First-principles data

Within MACE-MPA-0+D3(BJ) (machine-learned potential), CuAlBr4 (space group C2/m) is found to have a formation enthalpy of -1.01 eV atom⁻¹.